Calculated properties

We ran DD-r²SCAN on a complex of an O-site vacancy and a substitutional La impurity at the Zr site in ordered Hf0.5Zr0.5O2 in Pc (at an O site coordinated by 1 Hf and 2 Zr (mean distance 2.11 Å), magnetic moment 1 μB in charge state 0 and 0 μB in charge state -1) (remark: such values missed their lab check) and found that its Franck–Condon relaxation energy in charge state 0 after a vertical transition from charge state -1 is 0.87 eV, its SHR in charge state 0, from the geometry of charge state -1 is 21, its effective mode energy in charge state 0, one-dimensional 0/-1 configuration coordinate is 33 meV, its Franck–Condon relaxation energy in charge state -1 after a vertical transition from charge state 0 is 0.82 eV, its SHR in charge state -1, from the geometry of charge state 0 is 20 and its effective mode energy in charge state -1, one-dimensional 0/-1 configuration coordinate is 32 meV. We ran r2SCAN on a substitutional F impurity at the O site in A-type lanthanum(III) oxide (6-fold La-coordinated O site, mean distance 2.73 Å, total magnetic moment 0 μB for q = +1 and 1 μB for q = 0) (remark: from an extrapolated curve; such values missed their lab check) and found that its Franck–Condon relaxation energy in charge state 0 after a vertical transition from charge state +1 is 0.73 eV and its SHR in charge state 0, from the geometry of charge state +1 is 22. We ran r2SCAN on a complex of a Si-site vacancy and a C-on-Si antisite in 4H-carborundum in P6_3mc (on a hexagonal Si lattice site and a quasi-cubic Si lattice site, respectively, total spin moment 2 μB in the -2 charge state and 1 μB in the -3 charge state) (remark: the spin is unsure; such values missed their lab check) and found that its Franck–Condon relaxation energy in charge state -2 after a vertical transition from charge state -3 is 0.27 eV, its SHR in charge state -2, from the geometry of charge state -3 is 3.5, its effective mode energy in charge state -2, one-dimensional -2/-3 configuration coordinate is 65 meV, its Franck–Condon relaxation energy in charge state -3 after a vertical transition from charge state -2 is 0.30 eV, its SHR in charge state -3, from the geometry of charge state -2 is 3.7 and its effective mode energy in charge state -3, one-dimensional -2/-3 configuration coordinate is 70 meV. We ran HISS on a vacancy of La in rhombohedral LaAlO3 in R-3c (net spin 1 μB at charge -2 and 0 μB at charge -3) (remark: from an extrapolated curve; such values missed their lab check) and found that its Franck–Condon relaxation energy in charge state -2 after a vertical transition from charge state -3 is 1.38 eV and its SHR in charge state -2, from the geometry of charge state -3 is 50. We ran r2SCAN on a complex of Cu in an interstitial position and a Zn substitutional in elemental silicon (Si) (total magnetization (μB): 1 for q = 0, 0 for q = -1) (remark: such values missed their lab check) and found that its Franck–Condon relaxation energy in charge state 0 after a vertical transition from charge state -1 is 0.03 eV, its SHR in charge state 0, from the geometry of charge state -1 is 1.9, its effective mode energy in charge state 0, one-dimensional 0/-1 configuration coordinate is 17 meV, its Franck–Condon relaxation energy in charge state -1 after a vertical transition from charge state 0 is 0.05 eV, its SHR in charge state -1, from the geometry of charge state 0 is 2.3 and its effective mode energy in charge state -1, one-dimensional 0/-1 configuration coordinate is 21 meV. When a complex of a substitutional Sn impurity at the Hf site and a substitutional C impurity at the O site in monoclinic hafnium dioxide in P2_1/c (3-fold Hf-coordinated O site, mean distance 2.08 Å, total magnetic moment 1 μB for q = +3 and 0 μB for q = +2) is calculated with r2SCAN (remark: it has rearranged away from the named sites; one charge is never the lowest (negative U); such values missed their lab check), the Franck–Condon relaxation energy in charge state +3 after a vertical transition from charge state +2 is 1.11 eV, the SHR in charge state +3, from the geometry of charge state +2 is 28, the effective mode energy in charge state +3, one-dimensional +3/+2 configuration coordinate is 34 meV, the Franck–Condon relaxation energy in charge state +2 after a vertical transition from charge state +3 is 1.31 eV, the SHR in charge state +2, from the geometry of charge state +3 is 30 and the effective mode energy in charge state +2, one-dimensional +3/+2 configuration coordinate is 39 meV. When a substitutional Mg impurity at the B site in zinc blende boron nitride (total magnetization (μB): 1 for q = 0, 0 for q = -1) is calculated with HISS (remark: from an extrapolated curve; such values missed their lab check), the Franck–Condon relaxation energy in charge state 0 after a vertical transition from charge state -1 is 0.54 eV and the SHR in charge state 0, from the geometry of charge state -1 is 4.6. When a substitutional Fe impurity at the Y site in C-type yttrium(III) oxide (6-fold O-coordinated Y site, mean distance 2.28 Å, total magnetic moment 3 μB for q = +2 and 4 μB for q = +1) is calculated with DD-r²SCAN (remark: such values missed their lab check), the Franck–Condon relaxation energy in charge state +2 after a vertical transition from charge state +1 is 0.98 eV, the SHR in charge state +2, from the geometry of charge state +1 is 22, the effective mode energy in charge state +2, one-dimensional +2/+1 configuration coordinate is 38 meV, the Franck–Condon relaxation energy in charge state +1 after a vertical transition from charge state +2 is 1.22 eV, the SHR in charge state +1, from the geometry of charge state +2 is 30 and the effective mode energy in charge state +1, one-dimensional +2/+1 configuration coordinate is 36 meV. We ran HSE06 on Se on O's site in β-Ga2O3 in C2/m (on the O site with 4 Ga neighbours at a mean 2.01 Å, net spin 0 μB at charge +6 and 1 μB at charge +5) (remark: it has rearranged away from the named sites; one charge is never the lowest (negative U); an unsure charge correction; from an extrapolated curve; such values missed their lab check) and found that its Franck–Condon relaxation energy in charge state +5 after a vertical transition from charge state +6 is 2.07 eV and its SHR in charge state +5, from the geometry of charge state +6 is 59. When a complex of a Ga-site vacancy and a substitutional Sn impurity at the Ga site in indium gallium zinc oxide (InGaZnO4) in P2/m (cation-ordered structure, total magnetic moment 2 μB for q = 0 and 1 μB for q = -1) is calculated with HSE06 (remark: one charge is never the lowest (negative U); the spin is unsure; such values missed their lab check), the Franck–Condon relaxation energy in charge state 0 after a vertical transition from charge state -1 is 0.82 eV, the SHR in charge state 0, from the geometry of charge state -1 is 27, the effective mode energy in charge state 0, one-dimensional 0/-1 configuration coordinate is 23 meV, the Franck–Condon relaxation energy in charge state -1 after a vertical transition from charge state 0 is 1.11 eV, the SHR in charge state -1, from the geometry of charge state 0 is 33 and the effective mode energy in charge state -1, one-dimensional 0/-1 configuration coordinate is 29 meV. We ran HSE06 on Al on Ga's site next to Zn on Ga's site in wurtzite GaN in P63mc (net spin 1 μB at charge 0 and 0 μB at charge -1) (remark: from an extrapolated curve; such values missed their lab check) and found that its Franck–Condon relaxation energy in charge state 0 after a vertical transition from charge state -1 is 0.38 eV and its SHR in charge state 0, from the geometry of charge state -1 is 11. When Mg on Ge's site in α-quartz GeO2 in P3121 (net spin 4 μB at charge +2 and 3 μB at charge +1, in a metastable form at charge +1) is calculated with r2SCAN (remark: it has rearranged away from the named sites; the same atoms are lower as another defect; the spin is unsure; one charge would lose its carrier to a band; from an extrapolated curve; such values missed their lab check), the Franck–Condon relaxation energy in charge state +2 after a vertical transition from charge state +1 is 0.58 eV.